With BEEF-vdW on rev-vdW-DF2 geometries, we obtain for an ordered monolayer of the phosphonic acid C6H7O3P (R-PO(OH)2 → RPO3H* + H*, R = phenyl, H* on a surface anion) on bare β-Ga2O3(010) (remark: not checked against measurements; the uncoated surface has a lower, rebuilt form; a small difference, which magnifies errors; at one density or more, protons moved, so the layer isn't quite the equation's product; at one density or more, includes a rearrangement of the surface) a differential reaction energy per molecule from 1.46 to 2.91 molecules/nm² (negative = favorable) of -2.9 eV and a differential reaction energy per molecule from 2.91 to 4.37 molecules/nm² (negative = favorable) of -1.5 eV.
With r²SCAN+rVV10, we obtain for the band of the O-H stretch of OH bonded to two Hf (one mode per cell) at the reacting site after the step O-H* + RuCp2 → O-Ru(C5H5)* + CpH on hydroxylated monoclinic HfO2(-111) slab carrying 2.3 bridging and 2.3 terminal OH groups per square nanometer (cell covering 1.3 square nanometres) (remark: the product may have lower forms) a d_avg of the bonds involved in the stretching mode of 0.964 angstrom and an interatomic force constant along the bond axis, from the Cartesian Hessian of 47.9 eV/Å².
Calculations on F on O's site next to Mg on Al's site in θ-Al2O3 [C2/m] (charge +1, spin 1/2, on the O site with 3 Al at a mean 1.83 Å and the Al site with 6 O at a mean 1.93 Å, about C1 symmetry, nucleus: Mg with 5 O at 1.93 to 2.10 Å and 1 F at 2.13 Å, part of the defect, 2.1 Å from the atom with the most spin) with HSE (remark: HSE06, which gave the structure, may spread the hole too far; the isotropic part lacks core polarization) yield a smallest-magnitude principal value of the ²⁵Mg hyperfine tensor of 1.54 MHz, a principal value of A(²⁵Mg) with the second-largest magnitude of 2.32 MHz and a principal value of A(²⁵Mg) with the greatest magnitude of 2.35 MHz.
Calculations on Nb incorporated on the Zr sublattice complexed with interstitial H in monoclinic zirconia (+1 charge state, S = 1/2, symmetry close to C1) with r²SCAN on HSE06 geometries yield an integrated spin density summed over all H sites of 0.02 electrons, an integrated spin density summed over all Nb sites of 0.73 electrons, an integrated spin density summed over all O sites of 0.19 electrons and an integrated spin density summed over all Zr sites of 0.06 electrons.